Relaxed structures from a DFT study of randomly placed Si atoms on Al sites in Al3Sc (Pm-3m); 12.0 per 100 lattice sites, or 16% of the Al sites

They can include metastable forms, forms that only their symmetry keeps from distorting, and reference structures, such as a clean host or a free molecule. Many lattices were held, and may come from another functional. Learned potentials proposed many of the starting structures, and made any amorphous part.

A periodic cell (131 Al, 52 Sc and 25 Si atoms), relaxed in PBEsol with the lattice free:
208
Lattice="0.0083 8.0904 -12.1735 0.0032 12.122 8.1065 16.1528 0.0081 -0.0057" pbc="T T T"
Al 2.023 8.08 -10.161
Al 10.121 8.066 -10.177
Al 4.051 10.109 -10.157
Al 12.135 10.088 -10.164
Al 16.151 10.102 -10.171
Al 6.068 8.086 -10.139
Al 14.143 8.082 -10.136
Al 8.092 10.103 -10.135
Si 10.117 6.029 -8.175
Si 2.017 6.117 -8.148
Al 6.063 6.077 -8.118
Al 14.139 6.066 -8.12
Sc 8.192 8.044 -8.076
Sc 0.007 8.095 -8.106
Sc 4.007 8.093 -8.082
Sc 12.061 8.089 -8.071
Al 2.009 10.114 -8.113
Al 6.092 10.095 -8.116
Al 10.111 10.141 -8.109
Si 14.139 10.099 -8.119
Sc 4.038 12.092 -8.079
Sc 12.171 12.106 -8.116
Sc 16.115 12.094 -8.116
Sc 8.093 12.17 -8.089
Al 1.997 14.132 -8.109
Al 6.043 14.147 -8.124
Al 10.161 14.176 -8.108
Al 14.146 14.161 -8.116
Si 8.085 14.114 -6.166
Si 10.155 16.223 -6.154
Al 6.049 4.061 -6.087
Al 0.015 6.094 -6.074
Al 4.02 6.101 -6.073
Al 8.104 6.055 -6.077
Al 12.105 6.053 -6.088
Al 2.009 8.117 -6.092
Al 6.082 8.1 -6.096
Al 14.132 8.101 -6.076
Si 10.103 8.151 -6.058
Si 4.061 10.116 -6.113
Al 8.086 10.146 -6.082
Al 16.144 10.13 -6.087
Al 12.119 10.157 -6.064
Al 2.009 12.113 -6.085
Al 6.062 12.146 -6.101
Al 10.113 12.17 -6.088
Al 14.139 12.159 -6.051
Al 4.028 14.137 -6.1
Al 12.112 14.195 -6.125
Al 16.153 14.158 -6.088
Al 2.005 16.15 -6.09
Al 6.051 16.139 -6.112
Al 14.144 16.233 -6.086
Si 2.016 4.022 -6.049
Sc 8.152 16.022 -4.188
Sc 8.125 4.015 -4.064
Sc 12.081 4.006 -4.069
Sc 0.046 4.052 -4.104
Sc 3.993 4.098 -4.061
Al 2.009 6.109 -4.061
Al 6.071 6.083 -4.061
Al 10.108 6.055 -4.06
Al 14.141 6.084 -4.068
Sc 8.126 8.096 -4.102
Sc 12.075 8.1 -4.104
Sc 3.995 8.15 -4.081
Si 2.041 10.13 -4.093
Al 6.088 10.105 -4.07
Al 10.087 10.167 -4.069
Sc 4.089 12.084 -4.06
Sc 8.019 12.271 -4.067
Al 2.036 14.127 -4.057
Si 6.029 14.175 -4.053
Sc 4.079 16.124 -4.066
Sc 12.087 16.177 -4.12
Al 2.033 18.159 -4.065
Al 6.08 18.173 -4.073
Al 10.093 18.169 -4.099
Sc 12.175 20.107 -4.124
Sc 8.094 20.202 -4.073
Sc 0.048 8.19 -4.018
Al 14.104 10.135 -4.049
Sc 0.042 12.079 -3.974
Sc 12.077 12.248 -4.011
Si 10.108 14.132 -4.03
Al 14.141 14.176 -4.049
Sc 16.116 16.177 -4.022
Si 14.179 18.186 -4.01
Al 14.144 4.046 -2.053
Si 4.078 6.081 -2.086
Al 16.145 6.09 -2.054
Al 10.102 16.143 -2.08
Al 2.041 16.159 -2.055
Al 4.052 18.194 -2.055
Al 8.093 18.168 -2.08
Al 12.134 18.174 -2.052
Al 0.009 2.035 -2.036
Al 8.082 2.027 -2.015
Al 12.122 1.998 -2.037
Al 4.031 2.058 -2.032
Al 10.108 4.038 -2.019
Al 2.002 4.075 -2.049
Al 6.067 4.066 -2.041
Al 8.077 6.072 -2.039
Al 12.132 6.084 -2.029
Al 2.017 8.093 -2.031
Al 6.061 8.084 -2.049
Al 10.109 8.1 -2.02
Al 14.124 8.112 -2.03
Al 4.051 10.08 -2.022
Al 8.066 10.109 -2.046
Al 12.112 10.122 -2.034
Si 16.131 10.107 -1.993
Al 2.07 12.109 -2.037
Si 6.054 12.107 -2.014
Al 10.069 12.173 -2.021
Al 14.114 12.15 -2.027
Al 4.073 14.159 -2.025
Al 8.052 14.173 -2.012
Si 12.149 14.165 -2.003
Si 16.154 14.157 -2.033
Al 6.07 16.173 -2.029
Al 14.145 16.165 -2.018
Al 16.151 18.201 -2.034
Sc 0.011 12.118 -0.081
Sc 12.092 16.157 -0.057
Al 2.018 2.04 -0.013
Al 6.042 2.032 -0.002
Al 10.115 2.004 -0.008
Al 14.143 2.008 -0.009
Sc 8.084 4.046 -0.002
Sc 12.125 4.039 -0.011
Sc 0.035 4.073 -0.006
Sc 3.989 4.136 -0.047
Si 1.974 6.037 0.002
Al 6.065 6.069 -0.008
Al 10.116 6.081 0.003
Al 14.149 6.066 -0.006
Sc 3.933 7.982 -0.01
Sc 0.064 8.083 0.032
Sc 8.077 8.09 -0.003
Al 2.039 10.113 -0.005
Al 6.039 10.07 -0.012
Al 10.074 10.123 0.002
Al 14.151 10.119 0.001
Sc 4.076 12.124 -0.05
Sc 8.03 12.135 -0.046
Sc 12.117 12.134 -0.004
Al 2.039 14.119 -0.013
Al 10.089 14.138 -0.016
Al 6.044 14.194 -0.009
Al 14.155 14.159 -0.017
Sc 0.108 16.173 0.005
Sc 3.936 16.221 0.044
Sc 8.125 16.204 -0.019
Sc 12.166 8.147 0.09
Al 2.011 4.034 2.048
Al 6.049 4.031 2.025
Al 14.14 4.045 2
Al 10.114 4.051 2.033
Al 0.02 6.036 2.04
Al 3.999 6.043 2.048
Al 8.088 6.069 2.026
Al 12.144 6.062 2.033
Si 14.204 8.032 1.969
Al 6.048 8.08 2.023
Al 10.099 8.103 2.041
Al 4.041 10.111 2.017
Al 8.073 10.106 2.03
Al 16.149 10.142 2.003
Si 12.047 10.168 1.973
Al 2.026 12.116 2.015
Al 6.05 12.123 2.031
Al 10.087 12.133 2.005
Al 14.158 12.117 2.005
Al 0.013 14.115 2.015
Al 4.036 14.139 2.029
Al 12.127 14.134 2.015
Al 8.068 14.155 1.993
Al 10.111 16.151 2.003
Al 14.146 16.174 2.003
Si 2.005 8.1 2.067
Sc 3.996 8.072 4.019
Sc 16.098 8.134 3.979
Sc 12.235 8.263 3.992
Al 2.021 10.09 4.048
Al 6.064 10.098 4.049
Sc 12.146 12.022 4.04
Sc 8.12 12.17 4.043
Al 2.021 14.148 4.045
Si 10.123 14.13 4.038
Al 14.149 14.135 4.035
Al 6.05 14.16 4.049
Sc 8.12 8.039 4.128
Al 10.074 10.113 4.059
Si 14.22 10.157 4.059
Sc 0.023 12.084 4.094
Sc 3.998 12.126 4.097
Al 0.009 10.076 6.089
Al 4.038 10.071 6.076
Al 8.08 10.107 6.072
Si 12.056 10.1 6.055
Si 2.02 12.139 6.081
Al 6.061 12.122 6.076
Al 10.1 12.114 6.071
Al 14.156 12.072 6.071
Sc 0.019 12.082 8.067
Sc 3.998 12.119 8.06

A periodic cell (131 Al, 52 Sc and 25 Si atoms), relaxed in PBEsol with the lattice free:
208
Lattice="-12.1517 -8.1044 -4.0089 -8.1104 4.0217 12.1158 -4.0261 12.1547 -8.0877" pbc="T T T"
Si -14.141 4.056 -10.122
Al -12.13 6.094 -10.059
Sc -16.077 4.039 -8.139
Sc -12.234 4.011 -8.112
Al -14.141 6.092 -8.083
Sc -12.163 8.144 -8.07
Sc -8.091 8.106 -8.074
Al -6.045 10.134 -8.089
Si -14.166 1.98 -8.039
Al -10.131 6.07 -8.048
Al -8.098 2.035 -6.055
Al -18.196 4.043 -6.061
Al -16.176 6.063 -6.059
Al -6.06 8.099 -6.056
Al -8.084 10.113 -6.071
Al -4.016 10.104 -6.087
Si -12.131 -2.042 -6.02
Al -14.183 -0.008 -6.023
Al -10.105 -0.002 -6.044
Al -16.186 2.047 -6.029
Al -12.152 2.036 -6.015
Al -14.149 4.061 -6.013
Al -10.144 4.056 -6.04
Al -12.131 6.089 -6.02
Al -8.104 6.07 -6.039
Al -14.16 8.1 -6.046
Al -10.108 8.111 -6.045
Al -6.057 12.16 -6.049
Sc -16.24 -0.02 -4.057
Sc -12.147 -0.045 -4.055
Sc -4.034 4.013 -4.081
Sc -8.15 12.108 -4.093
Al -14.173 -2.036 -4.011
Al -10.118 -2.029 -4.015
Sc -8.093 0.049 -3.988
Al -18.211 2.027 -4.025
Al -14.175 1.994 -4.009
Al -10.144 2.027 -4.029
Al -6.06 2.026 -4.037
Sc -16.147 4.047 -3.979
Sc -8.094 4.008 -3.989
Al -18.221 6.069 -4.036
Al -14.146 6.111 -4.007
Al -10.099 6.061 -4.006
Al -6.062 6.06 -4.027
Al -2.031 6.078 -4.035
Sc -16.186 8.086 -4.027
Sc -8.105 8.12 -3.963
Sc -4.034 8.129 -4.004
Si -10.008 10.096 -4.048
Al -6.041 10.145 -4.046
Sc -12.157 -8.018 -3.924
Sc -12.217 -4.143 -3.872
Sc -12.186 4.085 -3.917
Sc -12.003 8.206 -3.91
Al -8.089 14.133 -2.052
Si -12.17 -6.131 -1.955
Si -10.1 -3.995 -1.995
Al -6.087 -4.038 -1.977
Al -16.198 -2.029 -1.984
Al -12.136 -1.987 -2.001
Al -8.103 -1.99 -1.996
Al -14.179 -0.015 -2
Al -10.114 0.023 -2.007
Al -6.034 0.008 -2.013
Al -16.19 1.995 -1.989
Al -12.152 1.994 -2.015
Si -8.047 2.012 -2.028
Al -4.03 2.014 -2.044
Al -18.217 4.044 -1.997
Si -14.202 4.017 -1.989
Al -10.11 4.006 -2.006
Al -6.032 4.034 -2.006
Al -2.012 4.047 -2.021
Al -8.077 6.019 -2.005
Al -4.038 6.038 -2.021
Al -20.25 6.081 -2.014
Al -16.186 6.086 -2.001
Si -12.132 6.085 -2.006
Al -18.24 8.091 -2.027
Al -14.18 8.098 -2.008
Si -10.022 8.051 -1.986
Si -6.059 8.088 -2.027
Al -16.196 10.102 -2.019
Si -12.216 10.142 -1.979
Al -8.059 10.134 -2.018
Al -10.102 12.111 -2.027
Si -14.22 -4.013 -1.937
Sc -12.158 -4.106 -0.117
Si -2.051 1.975 -0.07
Sc -12.145 4.038 -0.069
Sc -12.074 8.118 -0.102
Al -14.192 -6.106 0.022
Al -14.151 -2.027 0.013
Al -10.136 -2.007 0.012
Al -6.074 -2.011 0.037
Sc -12.102 0.033 0.021
Sc -4.046 0.032 0.038
Al -18.217 2.007 0.021
Al -14.173 2.006 0.016
Al -6.046 2.04 0.013
Sc -20.252 4.032 0.02
Sc -8.135 3.97 -0.002
Sc -16.154 4.087 0.014
Al -10.104 6.037 -0.002
Al -6.058 6.018 0.007
Al -22.282 6.05 0.008
Al -18.242 6.066 0.021
Al -14.137 6.088 -0.012
Sc -8.074 8.048 -0.04
Sc -16.232 8.079 0.05
Si -18.229 10.102 -0.001
Al -14.199 10.092 0.007
Al -10.072 10.097 -0.025
Sc -12.134 12.041 -0.009
Sc -8.094 12.132 -0.016
Al -10.127 14.136 -0.022
Sc -16.224 -4.02 0.094
Sc -16.203 -0.051 0.063
Sc -8.086 0.048 0.055
Si -10.144 2.021 0.063
Sc -3.948 3.998 0.051
Sc -20.252 8.123 0.055
Al -14.152 -4.07 2.022
Al -12.144 -2.053 2.015
Si -8.166 -2.085 1.994
Si -16.166 -2.003 2.036
Al -18.247 -0.011 2.046
Al -14.15 -0.009 2.033
Si -6.039 0.048 1.984
Al -20.249 2.002 2.041
Al -16.191 2.024 2.034
Al -22.286 4.023 2.029
Al -18.239 4.035 2.036
Al -14.126 4.048 2.03
Al -10.133 4.035 2.047
Al -6.071 4.033 2.033
Al -20.281 6.035 2.025
Si -8.095 6.041 2.005
Si -16.18 6.058 2.019
Al -12.132 6.063 2.001
Al -14.143 8.085 2
Al -10.117 8.072 1.992
Al -6.061 8.073 2.01
Al -16.214 10.097 2.044
Si -12.142 10.085 2
Al -8.088 10.098 2.002
Al -14.188 12.123 2.007
Al -10.101 12.13 2.003
Al -12.141 14.165 2.002
Al -10.121 -0.022 2.054
Al -12.125 2.036 2.06
Al -8.099 2.021 2.066
Al -4.034 2.036 2.051
Al -18.25 8.072 2.05
Sc -16.267 -4.021 3.953
Al -14.171 -2.049 4.048
Sc -7.992 -0.189 3.976
Sc -16.206 -0.059 4.021
Al -6.086 2.004 4.04
Sc -16.202 4.078 4.01
Al -14.16 6.063 4.032
Al -10.124 6.071 4.041
Sc -16.2 8.037 4.001
Sc -8.099 8.034 3.997
Sc -12.144 8.088 4.03
Al -14.191 10.093 4.036
Al -10.105 10.093 4.023
Sc -12.144 12.084 3.984
Al -10.156 -2.055 4.05
Al -18.26 -2.028 4.05
Sc -20.255 0.011 4.103
Sc -12.157 -0.024 4.053
Al -18.213 2.011 4.072
Al -14.175 2.024 4.051
Al -10.098 1.968 4.054
Sc -20.293 4.028 4.091
Sc -12.094 4.079 4.144
Sc -8.101 4.064 4.08
Al -18.259 6.053 4.051
Al -6.075 6.062 4.05
Al -8.101 1.925 6.035
Si -10.073 3.958 6.05
Si -6.129 3.968 6.041
Si -12.175 6.103 6.044
Al -10.109 8.084 6.049
Al -18.254 -4.068 6.077
Al -20.261 -2.056 6.085
Al -16.226 -2.048 6.067
Al -18.244 -0.018 6.114
Al -14.204 -0.027 6.062
Al -10.139 -0.041 6.058
Al -16.218 2.001 6.082
Al -12.154 1.971 6.064
Al -14.205 4.027 6.061
Al -8.104 6.084 6.057
Al -14.196 8.069 6.053
Al -12.154 10.111 6.056
Sc -8.11 4.024 7.99
Sc -12.099 4.066 7.971
Al -18.238 -2.039 8.148
Sc -16.219 -0.062 8.143
Sc -12.213 -0.066 8.094
Al -14.188 2.013 8.094
Al -10.126 1.959 8.059
Al -10.104 6.062 8.067
Al -12.158 2.015 10.093
Al -10.123 4.019 10.07

A periodic cell (131 Al, 52 Sc and 25 Si atoms), relaxed in PBEsol with the lattice free:
208
Lattice="-4.0488 12.1564 0.0086 0.0064 -0.0093 -16.1759 -16.1585 -4.04 0.0041" pbc="T T T"
Al -2.04 2 -16.159
Sc -8.072 4.134 -16.165
Si -6.049 6.078 -16.154
Sc -16.262 0.005 -16.073
Sc -16.21 4.045 -16.133
Sc -12.074 4.059 -16.124
Sc -3.987 4.143 -16.131
Al -14.121 6.058 -16.141
Sc -16.108 8.056 -16.074
Sc -12.07 8.097 -16.128
Si -16.117 -2.064 -14.169
Al -12.109 -2.004 -14.168
Al -14.143 0.005 -14.169
Al -10.071 0 -14.164
Al -2.031 -0.023 -14.168
Si -12.135 2.026 -14.16
Al -8.063 2.025 -14.167
Al -4.041 2.005 -14.16
Al -18.188 8.107 -14.159
Al -4.052 10.106 -14.152
Al -8.07 -2.025 -14.148
Al -6.058 -0.011 -14.146
Al -16.192 2.049 -14.132
Al -14.158 4.041 -14.147
Al -18.22 4.07 -14.13
Al -10.072 4.053 -14.135
Al -6.053 4.059 -14.14
Si -2.065 4.061 -14.121
Si -16.191 6.032 -14.146
Al -12.105 6.068 -14.128
Al -8.067 6.1 -14.087
Al -4.036 6.104 -14.104
Si -14.078 8.141 -14.149
Al -10.077 8.095 -14.108
Al -6.067 8.098 -14.122
Al -8.082 10.1 -14.137
Sc -16.155 -4.01 -12.174
Sc -16.207 -0.04 -12.223
Sc -12.123 0.035 -12.177
Al -2.028 2 -12.158
Sc -12.126 4 -12.17
Sc -4 4.042 -12.16
Sc -16.111 8.061 -12.231
Al -14.106 -2.026 -12.136
Al -10.097 -2.01 -12.133
Sc -8.07 -0.011 -12.131
Sc -4.03 -0.04 -12.104
Al -14.181 2.015 -12.127
Al -10.087 2.015 -12.136
Al -6.047 2.017 -12.127
Sc -8.074 4.039 -12.126
Sc -16.208 4.091 -12.12
Al -18.201 6.108 -12.123
Al -14.125 6.058 -12.143
Al -10.097 6.057 -12.111
Al -6.052 6.063 -12.112
Al -2.024 6.079 -12.106
Sc -12.118 8.102 -12.129
Al -10.111 10.128 -12.117
Al -6.045 10.13 -12.118
Sc -8.078 8.148 -11.986
Sc -4.037 8.106 -12.041
Si -8.077 10.225 -10.165
Al -16.157 -2.018 -10.13
Al -12.116 -2.027 -10.116
Al -8.059 -2.021 -10.124
Al -14.15 -0.01 -10.11
Al -10.11 -0.006 -10.094
Al -6.05 -0.018 -10.104
Al -2.011 -0.003 -10.133
Al -16.17 2.001 -10.107
Al -12.135 2.003 -10.095
Al -8.075 2.01 -10.098
Al -4.022 2.013 -10.118
Si -18.189 4.047 -10.096
Al -14.154 4.045 -10.113
Al -10.105 4.043 -10.105
Al -6.035 4.036 -10.097
Al -2.007 4.032 -10.115
Al -8.069 6.034 -10.102
Al -4.038 6.019 -10.09
Al -16.168 6.117 -10.11
Al -12.122 6.052 -10.118
Si -10.137 8.029 -10.148
Si -6.02 8.015 -10.136
Al -18.178 8.122 -10.112
Al -14.143 8.11 -10.109
Al -4.056 10.177 -10.11
Sc -8.075 8.296 -8.272
Sc -4.101 8.156 -8.164
Al -14.159 -2.044 -8.069
Al -10.069 -2.029 -8.086
Sc -8.031 -0.041 -8.074
Sc -3.998 -0.044 -8.091
Sc -0.078 0.009 -8.084
Al -14.162 2.035 -8.084
Al -10.108 2.004 -8.071
Al -6.053 2.002 -8.076
Si -2 2.008 -8.095
Sc -12.126 4.048 -8.084
Sc -8.071 4.044 -8.081
Sc -16.217 4.065 -8.123
Al -18.202 6.116 -8.083
Al -14.136 6.095 -8.094
Al -10.073 6.08 -8.098
Al -6.061 6.076 -8.093
Al -2.039 6.057 -8.087
Sc -12.016 8.151 -8.13
Sc -16.167 -0.041 -8.038
Sc -12.17 -0.049 -7.977
Sc -3.991 3.946 -8.034
Sc -16.166 8.147 -8.033
Si -10.111 10.181 -7.989
Si -6.042 10.183 -7.998
Si -12.09 -2.06 -6.05
Al -8.068 2.024 -6.057
Si -4.033 2.019 -6.06
Al -16.179 2.061 -6.079
Al -18.215 4.058 -6.077
Al -14.161 4.069 -6.08
Al -10.091 4.056 -6.058
Al -6.063 4.054 -6.092
Al -16.167 6.08 -6.075
Al -12.105 6.094 -6.095
Al -8.062 6.109 -6.114
Al -4.052 6.085 -6.107
Al -14.107 8.107 -6.082
Al -10.069 8.128 -6.055
Al -6.07 8.11 -6.087
Al -16.168 -2.034 -6.03
Si -14.183 0.042 -6.047
Al -10.073 -0.008 -6.048
Al -6.062 0.009 -6.05
Al -2.025 0.01 -6.025
Al -12.126 2.045 -6.047
Al -2.024 4.048 -6.048
Al -18.212 8.109 -6.042
Al -12.107 10.129 -6.021
Al -8.081 10.145 -6.021
Al -4.063 10.124 -6.035
Sc -12.128 -0.043 -4.093
Sc -16.172 0.051 -4.076
Sc -4.087 0.104 -4.074
Sc -4.087 4.051 -4.076
Si -6.043 6.07 -4.067
Si -2.039 6.076 -4.05
Sc -16.124 8.105 -4.066
Al -14.147 -2.031 -4.04
Al -10.079 -2.033 -4.022
Sc -8.086 0.042 -3.982
Al -14.147 2.049 -4.036
Al -10.113 2.049 -4.027
Si -6.091 2.048 -4.004
Al -2.013 2.043 -4.026
Sc -16.174 4.068 -4.043
Sc -12.164 4.1 -4.043
Sc -7.999 4.06 -4.039
Al -18.175 6.085 -4.021
Si -14.152 6.082 -4.02
Al -10.088 6.077 -4.047
Sc -12.159 8.064 -4.027
Sc -8.028 8.059 -4.036
Sc -4.046 8.064 -4.004
Al -10.105 10.132 -4.035
Al -6.08 10.13 -4.035
Sc -4.053 12.124 -3.982
Al -16.16 -1.991 -2.001
Al -12.11 -2.03 -2.011
Al -14.153 0.006 -2.009
Si -10.114 0.016 -2.025
Al -6.064 0.008 -2.015
Al -2.048 0.002 -2.016
Al -16.18 2.032 -2.016
Al -12.119 2.047 -2.025
Al -8.078 2.067 -1.996
Al -4.047 2.054 -1.987
Al -18.177 4.05 -2.023
Al -14.151 4.065 -1.986
Al -10.096 4.055 -2.036
Al -6.044 4.068 -1.983
Al -2.029 4.07 -2.031
Al -16.156 6.085 -1.99
Al -12.119 6.079 -1.995
Al -8.069 6.078 -2.036
Al -4.04 6.07 -2.044
Al -18.155 8.118 -1.992
Al -14.137 8.101 -1.983
Al -10.097 8.107 -2.045
Al -6.072 8.099 -2.012
Al -12.114 10.109 -2.016
Al -8.095 10.128 -2.032
Si -4.049 10.133 -2.008
Al -14.116 -2.012 -0.005
Al -10.09 -2.02 -0.008
Sc -8.083 -0.03 -0.042
Sc -4.076 -0.043 -0.001
Sc -0.006 0 -0.003
Sc -12.082 0.054 0.002
Al -14.17 2.03 0.004
Al -6.062 2.044 -0.001
Si -18.19 2.078 -0.036
Al -10.077 2.057 -0.001
Al -18.204 6.088 0.001
Si -10.092 6.095 0.004
Sc -8.108 8.058 0.007
Sc -4.058 8.065 -0.04
Si -10.105 10.119 0.005
Al -6.084 10.111 -0.001
